Calculations on monolayer MoS2 with 8.6 O per nm² adsorbed (in-plane supercell area: 1.40 nm2) with r²SCAN+rVV10 (remark: a rebuilt layer, which a real surface needn't reach; from a provisional projection) yield a baseline mean ICOHP per surviving Mo–S back bond, prior to modification, surface Mo that goes on to bond 1 added O of -3.46 eV and a mean ICOHP of the intact Mo–S back bonds after modification, for surface Mo bonded to 1 added O of -3.58 eV.